[HSE06 hybrid DFT] Zr2IrP (zirconium iridium phosphide) [P21/m], (010) surface plane, slab thickness = 7.6 Å: density of electronic states g(E) within roughly 0.2 eV on either side of the Fermi level = 0.442 states/eV per atom
[r2SCAN+D3(BJ)+SOC] ScIr2Ga4 [R-3m], (0001) surface, 20.7 Å film: density of electronic states g(E) within roughly 0.2 eV on either side of the Fermi level = 0.454 states/eV per atom
[r2SCAN meta-GGA] CoCu3In6 intermetallic [P3m1], (11-20) surface plane, slab thickness = 4.5 Å (remark: doubtful): density of electronic states g(E) within roughly 0.2 eV on either side of the Fermi level = 0.540 states/eV per atom
[HISS] YZrAs [I4/mmm], (100) surface, 8.1 Å film: density of electronic states g(E) within roughly 0.2 eV on either side of the Fermi level = 0.671 states/eV per atom
[BEEF-vdW] MgRhCuSn intermetallic [F-43m], (110) surface plane, slab thickness = 8.9 Å: density of electronic states g(E) within roughly 0.2 eV on either side of the Fermi level = 0.432 states/eV per atom
[SOGGA] PtAg8 [I4/mmm], (001) surface, 6.0 Å film (remark: doubtful): density of electronic states g(E) within roughly 0.2 eV on either side of the Fermi level = 0.352 states/eV per atom
[GAM] Sc2Ni6Si, (100) film, about 8 Å thick (on the ordered crystal's own axes), with Pt for the outermost Ni: density of electronic states g(E) within roughly 0.2 eV on either side of the Fermi level = 0.563 states/eV per atom
[rev-vdW-DF2] CoPtSe4 [C2/m]: density of electronic states g(E) within roughly 0.2 eV on either side of the Fermi level = 0.348 states/eV per atom
[GAM] Y3Ge2 (yttrium germanide) [P4/mbm], (100) surface plane, slab thickness = 3.8 Å: density of electronic states g(E) within roughly 0.2 eV on either side of the Fermi level = 1.662 states/eV per atom
[DFT (PBEsol)] Y3Cu4Zn2 intermetallic [C2/m], (110) surface plane, slab thickness = 3.9 Å: density of electronic states g(E) within roughly 0.2 eV on either side of the Fermi level = 0.887 states/eV per atom
[r2SCAN meta-GGA] Ti [R-3m], (11-20) surface, 5.8 Å film: density of electronic states g(E) within roughly 0.2 eV on either side of the Fermi level = 1.075 states/eV per atom
[DFT (PBEsol)] HfZr3Nb intermetallic [P-1], (010) surface plane, slab thickness = 14.0 Å: density of electronic states g(E) within roughly 0.2 eV on either side of the Fermi level = 1.354 states/eV per atom
[DFT-LDA] CrIr4 intermetallic, (110) surface slab, slab thickness ca. 8 Å, Miller indices {210} in the underlying cubic lattice, Co substitution at the outermost Ir positions: density of electronic states g(E) within roughly 0.2 eV on either side of the Fermi level = 1.470 states/eV per atom, DOS spin polarization near E_F = -5.63 %, largest local magnetic moment (spin contribution) = 1.326 μB
[MGGAC] ScHfCu intermetallic, (100) surface slab, approximately 8 Å thick: density of electronic states g(E) within roughly 0.2 eV on either side of the Fermi level = 1.044 states/eV per atom
[DFT (PBEsol)] Sc3Zn7Ga2 intermetallic [C2/m], (100) surface plane, slab thickness = 4.2 Å (remark: doubtful): density of electronic states g(E) within roughly 0.2 eV on either side of the Fermi level = 0.729 states/eV per atom
[r2SCAN meta-GGA] HfCuGe2 (hafnium copper germanide) [P4/nmm]: density of electronic states g(E) within roughly 0.2 eV on either side of the Fermi level = 0.367 states/eV per atom
[HSE03] Ti2TaIr intermetallic [P4/mmm]: density of electronic states g(E) within roughly 0.2 eV on either side of the Fermi level = 0.614 states/eV per atom, mean Fermi velocity ⟨v_F⟩ = 4.765 10⁵ m/s
[r2SCAN meta-GGA] BaY4In5 intermetallic [P4/mmm] (remark: doubtful): density of electronic states g(E) within roughly 0.2 eV on either side of the Fermi level = 0.519 states/eV per atom
[DFT-LDA] SrCaAg [I4mm], (100) surface, 3.8 Å film (remark: doubtful: the cells may differ in a second way, such as a distortion that only some of them made, so their differences needn't come from the stated change): density of electronic states g(E) within roughly 0.2 eV on either side of the Fermi level = 0.407 states/eV per atom
[optB88-vdW] MoPt3Pd3 [P63/m], (0001) surface, 9.0 Å film: density of electronic states g(E) within roughly 0.2 eV on either side of the Fermi level = 0.934 states/eV per atom
[rev-vdW-DF2] VCo3Ga2 intermetallic [P4/mmm]: density of electronic states g(E) within roughly 0.2 eV on either side of the Fermi level = 0.728 states/eV per atom
[N12] Fe2Ni3Cu intermetallic [P4/mmm], (110) surface plane, slab thickness = 7.0 Å: density of electronic states g(E) within roughly 0.2 eV on either side of the Fermi level = 1.042 states/eV per atom, DOS spin polarization near E_F = -70.90 %, largest local magnetic moment (spin contribution) = 2.848 μB
[r2SCAN meta-GGA] SrMgZn intermetallic [P-6m2], (11-20) surface plane, slab thickness = 12.0 Å (remark: doubtful): density of electronic states g(E) within roughly 0.2 eV on either side of the Fermi level = 0.653 states/eV per atom
[r2SCAN meta-GGA] Pt2Cu [P63/mmc], (0001) surface, 19.7 Å film (remark: doubtful): density of electronic states g(E) within roughly 0.2 eV on either side of the Fermi level = 0.903 states/eV per atom
[DFT (PBEsol)] NbAu4Ag intermetallic [P4/mmm], (110) surface plane, slab thickness = 4.1 Å (remark: doubtful): density of electronic states g(E) within roughly 0.2 eV on either side of the Fermi level = 0.492 states/eV per atom
[r2SCAN meta-GGA] InCrO2 (indium chromium oxide) [R-3m], (11-20) surface plane, slab thickness = 7.5 Å: density of electronic states g(E) within roughly 0.2 eV on either side of the Fermi level = 0.140 states/eV per atom, DOS spin polarization near E_F = 13.39 %, largest local magnetic moment (spin contribution) = 2.591 μB
[DFT (PBEsol)] Hf4Ru3Ir intermetallic [I4/mmm], (100) surface plane, slab thickness = 6.8 Å: density of electronic states g(E) within roughly 0.2 eV on either side of the Fermi level = 0.622 states/eV per atom
[DFT (PBEsol)] Ni3Sn2 [R-3m], (10-11) surface, 13.2 Å film: density of electronic states g(E) within roughly 0.2 eV on either side of the Fermi level = 0.695 states/eV per atom
[MS-B86bl] Ni3CuAl2 intermetallic [P4/mmm], (110) surface plane, slab thickness = 4.1 Å: density of electronic states g(E) within roughly 0.2 eV on either side of the Fermi level = 0.519 states/eV per atom
[r2SCAN meta-GGA] MnFeAs (manganese iron arsenide) [F-43m], (110) surface plane, slab thickness = 9.6 Å (remark: doubtful): density of electronic states g(E) within roughly 0.2 eV on either side of the Fermi level = 0.526 states/eV per atom, DOS spin polarization near E_F = 30.75 %, largest local magnetic moment (spin contribution) = 4.035 μB
[r2SCAN meta-GGA] Pd4Au4Ag intermetallic [I4/mmm], (100) surface plane, slab thickness = 4.2 Å (remark: doubtful): density of electronic states g(E) within roughly 0.2 eV on either side of the Fermi level = 0.823 states/eV per atom
[HISS] Ta8Co intermetallic [I4/mmm]: density of electronic states g(E) within roughly 0.2 eV on either side of the Fermi level = 0.722 states/eV per atom